First-principles data

PBEsol on r2SCAN geometries gives amorphous WN with one W atom replaced by Hf (mean over sites) (remark: not checked against measurements; a learned potential made the glass) a substitution energy relative to bulk Hf and bulk W of -2.38 eV.
B3LYP-D4/C-PCM with no outer waters gives aqueous [Ir(NH3)(H2O)5]⁴⁺ (octahedral, doublet) a largest harmonic vibrational wave number ν̃ of 3738 cm-1.
rev-vdW-DF2 predicts that a vacancy of Se in free-standing monolayer GaSe has a stable charge state at midgap Fermi level of 0.00 e.
DFT-r2SCAN predicts that indium diffusing by the vacancy mechanism in copper dialuminide (CuAl2) (No. 140) (on Al's site, paired with a vacancy of Al, rich limits set by the pure elements or spontaneous vacancies, ignoring other compounds) (remark: this method missed its lab check; diffusion in real samples may be far faster) has an activation energy of diffusion with equilibrium vacancies, Cu-rich of 1.61 eV and an activation energy of diffusion with equilibrium vacancies, Al-rich of 1.85 eV.
B2GP-PLYP-D3(BJ)//ωB97X-D3(BJ) predicts that the gas-phase dissociative ionization e⁻ + InCl(NH2) → InCl + NH2⁺ + 2 e⁻ (remark: not checked against measurements) has a reaction threshold energy from thermochemistry at 0 K of 11.93 eV.
HSE06 ΔSCF on r2SCAN geometries predicts that Ta on Si's site in diamond cubic Si (Fd-3m) (charge +1, atom: Si with 3 Si at 2.42 Å and 1 Ta at 2.73 Å, 2.7 Å from the defect) (remark: such values missed their lab check; one k-point can split like atoms by about 0.3 eV; the frozen core may make Si's shifts 10 to 20% too large) has a change in silicon 2p binding energy from its perfect-crystal value of 0.29 eV.
RPBE//rev-vdW-DF2 predicts that B2 RhZn (remark: not checked against measurements) has an enthalpy of formation at 298 K (harmonic approximation) of -0.363 eV per atom.
r2SCAN+rVV10 predicts that Mo6 adsorbed on the fluorinated α-Al2O3(0001) surface with 15.3 bridging F atoms per nm² (lowest form found, unreacted with the surface) (remark: this method missed its lab check) has an island binding energy per atom with respect to well-separated adatoms (> 0 if bound) of 2.51 eV, an energy per atom relative to the bulk metal of 3.33 eV, a binding energy per atom relative to free atoms (positive = bound) of 2.66 eV, a fragmentation energy into adsorbed clusters of 4 and 2 atoms of 5.07 eV and a fragmentation energy into adsorbed clusters of 3 and 3 atoms of 6.87 eV.